Calculated properties

intermetallic Ru2CoNi2Al3 (space group R3m), (11-20) surface plane, 8.2 Å film by HSE06 hybrid DFT (remark: doubtful: it includes the strain energy of another functional's geometry) -> γ_surf 2.08 J/m²
magnesium silver gallium selenide (Mg2AgGaSe4) (space group I-42m) by DFT (PBEsol) -> hole eff. mass (directional harmonic avg.) 0.409 m_0, Voigt–Reuss–Hill shear modulus 16.19 GPa, Young's modulus (Voigt–Reuss–Hill average) 44.07 GPa, elastic constant C11 67.49 GPa, elastic constant C12 48.04 GPa
intermetallic FePt2Ni (space group I-4m2), (1 0 0) surface plane, 3.7 Å film by DFT (PBEsol) -> γ_surf 2.35 J/m²
indium aluminum arsenide (In2AlAs3) (space group P63mc), (10-10) surface plane, 10.9 Å film by HSE06 hybrid DFT -> average nearest-neighbor distance 2.533 Å, slab thickness d between the centres of the outermost atoms 9.332 Å, shortest interatomic distance 2.364 Å
tantalum niobium vanadium carbide (Ta4Nb3VC8) (space group P2/m), neutral vanadium-on-niobium antisite defect (site 1 of 2), 32-atom cell, from the pure elements by PET-OMAD-S (machine-learned potential) -> ΔE_f 0.56 eV
C3GeSi4 (space group Pmn21) by PET-OMat-S (machine-learned potential) -> average volume per atom 12.7 Å³ per atom
cadmium zinc oxide (CdZnO2) (space group C2/m) by HSE06 hybrid DFT -> calculated bandgap energy 1.47 eV
intermetallic ScAuAg (space group P4/mmm) by DFT (PBEsol) -> elastic constant C33 223.7 GPa, elastic constant C44 58.26 GPa, VRH Poisson's ratio 0.320
CdCoC2O6 (space group R-3), neutral C-on-Cd antisite, 40-atom cell by HSEsol -> calculated widest band gap in the vicinity of the Fermi level 3.752 eV, calculated energy gap between occupied and unoccupied states 3.752 eV, total spin moment m_s of the cell 12 Bohr magnetons, maximum local spin moment 2.707 Bohr magnetons
MnFeGa12 (space group Amm2), neutral Ga vacancy (next to 2 Fe and 9 Ga), 28-atom cell by optB86b-vdW -> near-Fermi-level density of states (DOS, window half-width ≈ 0.4 eV) 0.393 states/eV per atom
aluminum antimonide (AlSb), Na_Al center, 1 in 16 by DFT (PBEsol) (remark: doubtful: the moment doesn't fit the electron count, so bands are partly filled on this k-mesh) -> total spin moment m_s of the cell 0.888 Bohr magnetons, maximum local spin moment 0.059 Bohr magnetons
zinc oxide (ZnO) (space group I4cm) by DFT (PBEsol) -> calculated widest band gap in the vicinity of the Fermi level 0.921 eV, calculated energy gap between occupied and unoccupied states 0.921 eV [observed: ZnO (hexagonal, P63mc): band gap = 3.35 eV]
intermetallic Co2Ni3Pt5Cu6 (space group P1) by HSE06 hybrid DFT (remark: doubtful: it includes the strain energy of another functional's geometry) -> CoNi4Cu3–CoPt4Cu3 mixing energy (Cm endmembers as reference) -71.23 meV atom⁻¹
intermetallic Y4Sc3 (space group I4/mmm) by DFT (PBEsol) -> near-Fermi-level density of states (DOS, window half-width ≈ 0.2 eV) 1.672 states/eV per atom
intermetallic Mg6Pd2AlGa (space group Pmm2) by LAK (remark: doubtful: it includes the strain energy of another functional's geometry) -> formation enthalpy -0.30 eV/atom
Ni3Fe2Co (space group P1) by BEEF-vdW -> near-Fermi-level density of states (DOS, window half-width ≈ 0.4 eV) 0.981 states/eV per atom, spin polarization near the Fermi level -63.45 %, maximum local spin moment 2.698 Bohr magnetons
rubidium lithium chloride (RbLiCl2) (space group P4/nmm), Cl_i× center, 32-atom cell by r2SCAN+rVV10 -> total spin moment m_s of the cell 1 Bohr magnetons, maximum local spin moment 0.511 Bohr magnetons
inverse Heusler CoFe2Ge, Mo_Ge center, 25% Mo by WC -> near-Fermi-level density of states (DOS, window half-width ≈ 0.4 eV) 0.687 states/eV per atom, spin polarization near the Fermi level -10.34 %, total spin moment m_s of the cell 21.02 Bohr magnetons, maximum local spin moment 2.829 Bohr magnetons
Ag2PbMnCl6 (space group R-3) by DFT (PBEsol) -> hole eff. mass (directional harmonic avg.) 0.869 m_0, Voigt–Reuss–Hill shear modulus 8.48 GPa, Young's modulus (Voigt–Reuss–Hill average) 23.41 GPa, elastic constant C11 50.77 GPa, elastic constant C12 29.88 GPa, elastic constant C13 25.50 GPa
BaLa2O2 (space group I4/mmm), (101) surface, 12.2 Å film by WC -> near-Fermi-level density of states (DOS, window half-width ≈ 0.2 eV) 1.081 states/eV per atom
Hf4Co2Ni2Si5Ge3 (space group Cm) by SevenNet-l3i5 (machine-learned potential) -> maximum phonon frequency at Γ (simulation cell) 443.0 cm^-1, Hf2CoNiSi4–Hf2CoNiGe4 mixing energy (Pm endmembers as reference) -3.574 meV atom⁻¹
ruthenium platinum oxide (RuPtO4) (space group P21/c) by MACE-MPA-0 (machine-learned potential) -> formation enthalpy -0.90 eV/atom
yttrium scandium gallium oxide (YSc5Ga6O18) (space group P3) by MACE-MPA-0 (machine-learned potential) -> Voigt–Reuss–Hill shear modulus 78.67 GPa, Young's modulus (Voigt–Reuss–Hill average) 203.4 GPa, maximum phonon frequency at Γ (simulation cell) 665.0 cm^-1, YGaO3–ScGaO3 mixing energy (P63cm endmembers as reference) 1.870 meV atom⁻¹, VRH Poisson's ratio 0.293, isotropic aggregate V_P 7.394 km/s
SrPdAuSn2 (space group P4/nmm), (100) surface, 7.0 Å film by DFT-LDA -> electron work function 3.69 eV
GeIn2NiO6 (space group R3), Al_Ge center, 1 in 4 by r2SCAN meta-GGA -> total spin moment m_s of the cell 7 Bohr magnetons, maximum local spin moment 1.671 Bohr magnetons
PdNi7 (space group R-3m), (11-20) surface, 5.0 Å film by DFT (PBEsol) -> γ_surf 2.47 J/m²
intermetallic Ti4MoWCr6 (space group I4/mmm) by SCAN (remark: doubtful: it includes the strain energy of another functional's geometry) -> formation enthalpy 0.06 eV/atom
intermetallic V2Fe (space group P-3m1), (11-20) surface plane, 8.1 Å film by r2SCAN meta-GGA -> γ_surf 3.07 J/m²
scandium zirconium nitride (ScZr3N) (space group Pm-3m), V_Sc× center, 35-atom cell by HSE06 hybrid DFT -> near-Fermi-level density of states (DOS, window half-width ≈ 0.4 eV) 0.669 states/eV per atom
strontium osmium oxide (SrOs2O6) (space group P-31m), (10-11) surface plane, 6.8 Å film by vdW-DF3-opt2 (remark: doubtful: it includes the strain energy of another functional's geometry) -> γ_surf 0.87 J/m²
MoOCl3 (space group C2) by r2SCAN+rVV10 -> lattice parameter a 12.15 Å, b-axis lattice constant 3.915 Å, unit-cell parameter c 10.64 Å
zirconium selenide (ZrSe2) (space group C2/m) by r2SCAN meta-GGA -> compression modulus 62 GPa